{"formula": "Hf₄CN₃", "sg": "Pm3̄m, #221", "xc": "PET-OMat-S (machine-learned potential)", "enthalpy of mixing ΔH_mix from the Fm3̄m end members HfN and HfC [meV per atom]": -38.56}